According to r2SCAN+rVV10, vanadium aluminium carbide [P6_3/mmc] (at the lattice parameters of Ta2AlC) has a density of states within about 0.2 eV of the Fermi level of 0.724 states/eV per atom.
At the rSCAN level, nickel disilicide [Fm-3m] (+0.75% isotropic strain within the (001) plane) shows a density of states within about 0.2 eV of the Fermi level of 0.271 states/eV per atom and a mean Fermi velocity of 7.186 10⁵ m/s.
At the r2SCAN level, L10 TiRh (+2% isotropic strain within the (001) plane) shows a density of states within about 0.2 eV of the Fermi level of 1.262 states/eV per atom, a mean Fermi velocity of 3.549 10⁵ m/s and a mean in-plane stress, positive in tension of 2.594 GPa.
According to r2SCAN+rVV10, LaScP2 [R-3m] (at the lattice parameters of LaYP2) has a density of states within about 0.2 eV of the Fermi level of 0.064 states/eV per atom.
At the r2SCAN level, Nb2C [P-3m1] (+2.25% biaxial strain in the (10-10) plane, other dimensions held) shows a density of states within about 0.2 eV of the Fermi level of 0.318 states/eV per atom, a mean Fermi velocity of 3.395 10⁵ m/s, an energy relative to the unstrained cell of 23.51 meV/atom and a mean in-plane stress, positive in tension of 11.16 GPa.
According to r2SCAN-L, Pd3Zn2In [P4/mmm] (-2.4% uniaxial strain along [100]) has a density of states within about 0.2 eV of the Fermi level of 0.339 states/eV per atom.
According to PBEsol, Pt2Au3 [R-3m] (at 8 GPa) has a density of states within about 0.2 eV of the Fermi level of 0.434 states/eV per atom.
According to TASK, VRh8 [I4/mmm] (at 9 GPa) has a density of states within about 0.2 eV of the Fermi level of 0.941 states/eV per atom.
At the LDA level, Pd4SnSb [P4mm] shows a density of states within about 0.2 eV of the Fermi level of 0.462 states/eV per atom.
According to EV93, TiWCoCu [Pm] has a density of states within about 0.2 eV of the Fermi level of 0.596 states/eV per atom, a spin polarisation near the Fermi level of 11.96 % and a largest spin moment on one atom of 0.858 μB.
At the AM05 level, Sr2TiIrO6 [C2/m] (at the lattice parameters of Sr2HfIrO6) shows a density of states within about 0.2 eV of the Fermi level of 0.461 states/eV per atom.
According to r2SCAN-L, Cu7Cd [Fm-3m] (at the lattice parameters of Cu7In) has a density of states within about 0.2 eV of the Fermi level of 0.318 states/eV per atom.
At the PBEsol level, ZrAu2Al [P63/mmc] (-2.4% biaxial strain in the (0001) plane) shows a density of states within about 0.2 eV of the Fermi level of 0.554 states/eV per atom, an energy relative to the unstrained cell of 17.86 meV/atom and a mean in-plane stress, positive in tension of -6.425 GPa.
According to MVS, Zr3In2 [R-3m] (at 2 GPa) has a density of states within about 0.2 eV of the Fermi level of 0.834 states/eV per atom.
At the r2SCAN level, Ti2NbSiGe5 [C2] (at 4 GPa) shows a density of states within about 0.2 eV of the Fermi level of 0.304 states/eV per atom.
According to PBEsol, LaPt5As [P4/mmm] has a density of states within about 0.2 eV of the Fermi level of 0.365 states/eV per atom, a shear modulus (Hill average) of 41.18 GPa, a Young's modulus (Hill average) of 114.8 GPa, an elastic constant C11 of 230.5 GPa, an elastic constant C12 of 184.4 GPa and an elastic constant C13 of 136.9 GPa.
According to v2-sregTM, ReRh5Ni2 [I4/mmm] has a density of states within about 0.2 eV of the Fermi level of 1.109 states/eV per atom, a spin polarisation near the Fermi level of -18.61 % and a largest spin moment on one atom of 0.548 μB.
According to BEEF-vdW, Hf2OF5 [Immm] has a density of states within about 0.2 eV of the Fermi level of 0.423 states/eV per atom.
At the SOGGA level, CoAg4Cu5 [P3m1] shows a density of states within about 0.2 eV of the Fermi level of 0.454 states/eV per atom, a spin polarisation near the Fermi level of -31.13 % and a largest spin moment on one atom of 1.719 μB.
At the r2SCAN+D3(BJ) level, Ca3CuN2O [P4/mmm] shows a density of states within about 0.2 eV of the Fermi level of 0.531 states/eV per atom.
At the BLYP level, Ir2Pd2SbAs [P4mm] shows a density of states within about 0.2 eV of the Fermi level of 0.144 states/eV per atom.
According to PBEsol, Ti3Co5Al2 [P4/mmm] (+2.4% biaxial strain in the (001) plane) has a density of states within about 0.2 eV of the Fermi level of 0.862 states/eV per atom, a spin polarisation near the Fermi level of 1.44 %, a largest spin moment on one atom of 0.190 μB, an energy relative to the unstrained cell of 9.546 meV/atom and a mean in-plane stress, positive in tension of 4.955 GPa.
At the mBEEF level, TiCo2As2 [P-3m1] (+0.5% uniaxial deformation along [1-100]) shows a density of states within about 0.2 eV of the Fermi level of 0.684 states/eV per atom.
According to SCAN, HfCoNiSi3 [R3m] (+1% isotropic strain within the (0001) plane) has a density of states within about 0.2 eV of the Fermi level of 0.334 states/eV per atom.
According to PBEsol, Sr2Au2InGa5 [C2] (at the lattice parameters of Sr2Zn2InGa5) has a density of states within about 0.2 eV of the Fermi level of 0.373 states/eV per atom.
According to r2SCAN, BaBiN3 [Pm-3m] (at the lattice parameters of BaBiO3) has a density of states within about 0.2 eV of the Fermi level of 1.100 states/eV per atom, a shear modulus (Hill average) of 36.43 GPa, a Young's modulus (Hill average) of 97.46 GPa, an elastic constant C11 of 221.2 GPa, an elastic constant C12 of 39.60 GPa and an elastic constant C44 of 17.60 GPa.
At the HSE06+D3(BJ) level, ScSbSeTe2 [R-3m] shows a density of states within about 0.2 eV of the Fermi level of 0.053 states/eV per atom.
At the r2SCAN+rVV10 level, Pt2S2SeTe [Cm] shows a density of states within about 0.2 eV of the Fermi level of 0.186 states/eV per atom.
At the LDA level, Zr3C2 [P4/mbm] shows a density of states within about 0.2 eV of the Fermi level of 0.577 states/eV per atom.
According to HSE06, NiPd2Fe [P4/mmm] has a density of states within about 0.2 eV of the Fermi level of 0.484 states/eV per atom, a spin polarisation near the Fermi level of -55.53 % and a largest spin moment on one atom of 3.698 μB.
According to MS-B86bl, Hf3W2C2N3 [R3m] has a density of states within about 0.2 eV of the Fermi level of 0.400 states/eV per atom.
At the MS-B86bl level, Sr2Au3AlGe4 [P-4m2] (+0.8% uniaxial deformation along [001]) shows a density of states within about 0.2 eV of the Fermi level of 0.297 states/eV per atom.